First-principles data

Crystal & Symmetry & Theory & Result \\
\hline
C16H13BF2O3 & P-1 & r²SCAN+rVV10 & 2p-projected electron count per C site in the occupied bands 2.8; occupied C 2p band center relative to the valence band maximum -5.01 eV; 1s-projected electron count per H site in the occupied bands 0.7; occupied H 1s band center relative to the valence band maximum -5.83 eV; 2p-projected electron count per B site in the occupied bands 0.9; occupied B 2p band center relative to the valence band maximum -7.63 eV \\
thallium gallium telluride Tl$_{2}$Ga$_{2}$Te$_{3}$ & C2/m & r²SCAN+rVV10 & 6s-projected electron count per Tl site in the occupied bands 1.9; thallium 6s band centre (filled states only, Fermi level at zero) -5.82 eV; 6p-projected electron count per Tl site in the occupied bands 1.1; 4s-projected electron count per Ga site in the occupied bands 1.2; gallium 4s band centre (filled states only, Fermi level at zero) -7.42 eV; 4p-projected electron count per Ga site in the occupied bands 1.9 \\
palladium tin telluride Pd$_{2}$SnTe & P2$_{1}$/c & r²SCAN & 4d-projected electron count per Pd site in the occupied bands 9.3; palladium 4d band centre (filled states only, Fermi level at zero) -3.46 eV; 5s-projected electron count per Sn site in the occupied bands 1.5; tin 5s band centre (filled states only, Fermi level at zero) -7.72 eV; 5p-projected electron count per Sn site in the occupied bands 2.5; tin 5p band centre (filled states only, Fermi level at zero) -3.59 eV \\
AsLa$_{2}$Ni$_{2}$Sb & P-6m2 & r²SCAN & 5s-projected electron count per Sb site in the occupied bands 1.5; antimony 5s band centre (filled states only, Fermi level at zero) -9.85 eV; 5p-projected electron count per Sb site in the occupied bands 3.7; antimony 5p band centre (filled states only, Fermi level at zero) -3.12 eV; 4s-projected electron count per As site in the occupied bands 1.5; arsenic 4s band centre (filled states only, Fermi level at zero) -11.26 eV \\
intermetallic Sr$_{2}$Pd$_{4}$Zn$_{3}$Sn & P-4m2 & r²SCAN & 5p-projected electron count per Sn site in the occupied bands 3.2; tin 5p band centre (filled states only, Fermi level at zero) -2.99 eV \\
intermetallic ZrPd$_{4}$Sn & Cmmm & r²SCAN & 5p-projected electron count per Sn site in the occupied bands 2.8; tin 5p band centre (filled states only, Fermi level at zero) -3.68 eV \\
Y4S3 & C2/m & r²SCAN & 4d-projected electron count per Y site in the occupied bands 2.2; 3p-projected electron count per S site in the occupied bands 4.6; sulfur 3p band centre (filled states only, Fermi level at zero) -5.43 eV \\
γ′-AlNi$_{3}$ & - & r²SCAN & 3d-projected electron count per Ni site in the occupied bands 8.9; nickel 3d band centre (filled states only, Fermi level at zero) -2.07 eV; 3p-projected electron count per Al site in the occupied bands 2.4; aluminum 3p band centre (filled states only, Fermi level at zero) -4.37 eV \\